DFT results

## amorphous In-Ga-Zn oxide (In:Ga:Zn = 2:1:2), O atom (neighbours Zn at 1.96 Å (which has 4 O), In at 2.08 Å (5 O), In at 2.09 Å (6 O); 3.01 Å from the defect) at an O vacancy (charge 0; the missing O was bonded to 1 In and 2 Ga; nearest metals Ga at 1.6 Å, Ga at 1.6 Å, In at 2.7 Å, Ga at 3.2 Å and Zn at 3.3 Å)
LAK on r²SCAN geometries results
remark: such values missed their lab check; a learned potential made the glass
C_Q(¹⁷O): 4.62 MHz
EFG tensor asymmetry: 0.32

## free-standing (-101) slab of monoclinic (P21/c) ZrO2 with 16 cation layers, clean surface
r²SCAN+rVV10 results
remark: this method missed its lab check
interlayer relaxation between cation layers 1 and 2 relative to the bulk (numbered from the surface, averaged over both faces): -12.3 %
interlayer relaxation between cation layers 2 and 3 relative to the bulk (numbered from the surface, averaged over both faces): -6.0 %
interlayer relaxation between cation layers 3 and 4 relative to the bulk (numbered from the surface, averaged over both faces): 1.8 %
interlayer relaxation between cation layers 4 and 5 relative to the bulk (numbered from the surface, averaged over both faces): -1.7 %
interlayer relaxation between cation layers 5 and 6 relative to the bulk (numbered from the surface, averaged over both faces): -0.4 %
interlayer relaxation between cation layers 6 and 7 relative to the bulk (numbered from the surface, averaged over both faces): 0.1 %

## gas-phase reaction AlMe(NMe2)2 → Al(NMe2)2 + Me
ωB97M(2)//PBE0-D3(BJ) results
remark: not checked against measurements
bond dissociation enthalpy (BDE) at 298 K: 356.7 kJ mol⁻¹

## the aqueous cleavage of the Y-O bond of YCl2(H2O)-OY(OH)2(H2O) (a cluster model of Y2O3) by HF2⁻, 3 further explicit waters, etchant at 1 mol/L, a path on which the metal first binds the new group
r²SCAN-D4/SMD//B3LYP-D4 results
remark: this method missed its lab check; includes the metal's uptake of water; the metal may hold too few waters; forms with a further bridge, which can be much lower, were left out
free energy of the pre-reaction complex with respect to the isolated reactants at 25 °C: -107.7 kJ mol⁻¹
ΔG_TS1 relative to the sum of the isolated reactants (Y–F bond making, T = 25 °C): -92.4 kJ mol⁻¹
G(first intermediate) − G(separated reactants) at 25 °C (intermediate with the bond intact and a new non-water group on the metal): -139.8 kJ mol⁻¹
ΔG of TS2 vs. separated reactants (Y–F formation, 25 °C): -104.8 kJ mol⁻¹
relative free energy of the bond-intact second intermediate bearing a new non-aqua ligand on the metal (25 °C, sum of isolated reactants set to zero): -164.9 kJ mol⁻¹
free energy of the third transition state (2 hydrogen transfers) relative to the isolated reactants at 25 °C: -141.0 kJ mol⁻¹

## Cu substituting for Al at the Σ3 (112)[1-10] symmetric tilt grain boundary in L1_2 Al3Sc, preferred segregation site, areal solute density 1/1.64 nm⁻²
r²SCAN results
solute-to-nearest-Al distance for the Cu solute: 2.57 Å
solute-to-nearest-Sc distance for the Cu solute: 2.79 Å
net atomic charge of the Cu solute (Bader): -1.18 e
Voronoi atomic volume of segregated Cu: 15.4 Å3

## hexagonal ZnO (P63mc) in which H substitutes for 2.08% of the O (dopant concentration 8.8×10²⁰ cm⁻³), neutral dopant in a 3m configuration, repeated periodically, cell clamped at the dopant-free r2SCAN lattice, SO coupling ignored
LAK on r²SCAN geometries results
remark: not checked against measurements; another form is close in energy, and other methods may prefer it
band velocity at the Fermi surface normalized to the undoped band's (corrected for the dopant array's band folding): 0.91
unfolded spectral weight at the Fermi wave vector kF: 91 %
H contribution to the band at the Fermi level: 0.6 %
replaced-atom character of the undoped band at the Fermi surface: 1.1 %

## gaseous TeCl(OiPr)
PBE0-D3(BJ) results
dipole moment: 2.24 D
E_HOMO: -6.27 eV
theoretical HOMO/LUMO gap, ΔEH-L: 4.12 eV
ZPE: 260.0 kJ mol⁻¹
standard absolute molar entropy, 298 K: 393 J/(mol K)
harmonic ν̃ of the most intense IR band: 1137 cm⁻¹

## amorphous HfO2 on amorphous InGaZnO4, O atom (bonded to 1 Zn at 1.96 Å and 2 Hf at 1.98 to 2.36 Å; 2.1 Å into the amorphous HfO2 from the interface) in a stack
r²SCAN ΔSCF on HSE06 geometries results
remark: atoms' shifts narrowly missed their lab check; one small model of the interface; the band offset between the layers probably has the wrong sign
oxygen 1s binding energy minus its average over the interior of the amorphous InGaZnO4 layer: -1.01 eV

## one Xe atom on free-standing monolayer h-BN with a triangular nine-atom hole (six B and three N) whose 9 rim atoms each carry one H
HSE06-D3(BJ) on r²SCAN+rVV10 geometries results
remark: r2SCAN+rVV10 missed its lab check on the few such cases measured
adsorption energy at the physisorption minimum (negative for binding): -0.240 eV

## Σ61 (954)[-111] symmetric tilt grain boundary in bcc W
PBEsol results
remark: not checked against measurements
work of separation of the interface: 5.86 J m⁻²

## clean (2 × 1) Si(001) surface, band of the scissor of SiH2 bonded to C and Ge (one mode per cell) at the reacting site after the step SiH3CH3(g) → SiH2CH3* + H* (at neighbouring atoms of two dimers in one row (bare Si and bare Ge)), in-plane cell area of 2.4 nm²
r²SCAN+rVV10 results
remark: not checked against measurements; this method's intensities are noisy on Si and Ge, and weak ones by twofold or more; the product may have lower forms
out-of-plane IR intensity per cell: 20 km/mol

## elementary step cyclo[C(CH2CH3)CHCH(O)CHCH]* + O* -> cyclo[C(CHCH3)CHCH(O)CHCH]* + OH* on the Ru(10-11) surface
r²SCAN+rVV10//rev-vdW-DF2 results
remark: not checked against measurements
reaction energy for separately adsorbed reactants and products: -0.14 eV